Computed values

At the RPBE at r²SCAN's lattice level, the v$_{Si}$–F$_{C}$ pair in 4H-SiC in P6$_3$mc, No. 186 (4H structure, net charge -2, near-Cs geometry, strictly C1) shows a bond length r(F–Si) in the defect centre of 1.656 Å.